missing O atom near the interface of amorphous La$_2$O$_3$ with amorphous HfO$_2$, site in the amorphous La$_2$O$_3$ film, 2.3 Å off interface 1, CN = 4 (La) / HSE (remark: one site in one model; a metastable level; the glass itself may hold the carrier; includes a wider rearrangement of the stack; this method missed its lab check; includes rebonding) / vertical level above valence band of amorphous La2O3 (charge +1 to 0) 4.85 eV / relaxation energy after the vertical transition (charge +1 to 0) 1.11 eV / vertical level above valence band of amorphous La2O3 (charge 0 to +1) 3.01 eV / relaxation energy after the vertical transition (charge 0 to +1) 0.73 eV / mass-weighted displacement ΔQ between the charge states (+1/0) 16.9 amu^½ Å